Calculated properties

At the transition-state theory on ωB97M-V//r2SCAN+rVV10 level, the reaction O-H* + Ru(EtCp)(dmpd) → O-Ru(EtCp)* + Hdmpd (Ru(EtCp)(dmpd) = (2,4-dimethylpentadienyl)(ethylcyclopentadienyl)ruthenium) at a full inhibitor layer of acetic acid (bound by AcOH + OH* → C2H3O2* + H2O; 0.7 per nm²) on methylated a-SiO₂ (SiOCH model) with 2.8 Si-CH₃ and 1.4 OH per nm² (supercell area 1.45 nm², p_gas = 10 Pa) (remark: not checked against measurements; one patch of a glass that a learned potential made; the slab may have a lower form; the top may be a constrained point on the way into the layer; with estimated vibrations) shows a log10 of net reaction events per site per second at 150 °C, disregarding competing reactions of -14.0, a log10 of net reaction events per site per second at 250 °C, disregarding competing reactions of -11.4 and a log10 of net reaction events per site per second at 350 °C, disregarding competing reactions of -9.8.
According to transition-state theory on r2SCAN+rVV10, the reaction [C5H6O2]H* + Hf(OtBu)4 → [C5H6O2]Hf(OtBu)3* + tBuOH (Hf(OtBu)4 = tetrakis(tert-butoxo)hafnium) at a full inhibitor layer of acetylacetone (enol) (bound by Hacac → C5H7O2* + ½ H2; 2.5 per nm²) on clean Ru(0001) surface (supercell area 1.57 nm², p_gas = 10 Pa) (remark: not checked against measurements; with estimated vibrations) has a log10 of net reaction events per site per second at 150 °C, disregarding competing reactions of -7.5, a log10 of net reaction events per site per second at 250 °C, disregarding competing reactions of -6.9 and a log10 of net reaction events per site per second at 350 °C, disregarding competing reactions of -6.4.
According to transition-state theory on optB88-vdW//r2SCAN+rVV10, the reaction N-H* + Ti(NMe2)4 → N-Ti(NMe2)3* + HNMe2 (Ti(NMe2)4 = tetrakis(dimethylamido)titanium) at a full inhibitor layer of acetylacetone (enol) (bound by Hacac + NH2* → C5H7O2* + NH3; 3.4 per nm²) on amorphous Si3N4 with 4.3 NH2 and 4.3 NH per nm² (1.16 nm² cell, gas at 10 Pa) (remark: not checked against measurements; from a constrained structure, not a true saddle; its edge-sharing tetrahedra may be unusually reactive; one patch of a glass that a learned potential made; the final products' energy is unknown; the slab has a lower form; with estimated vibrations) has a log10 of net reaction events per site per second at 150 °C, disregarding competing reactions of -78.7, a log10 of net reaction events per site per second at 250 °C, disregarding competing reactions of -64.4 and a log10 of net reaction events per site per second at 350 °C, disregarding competing reactions of -54.7.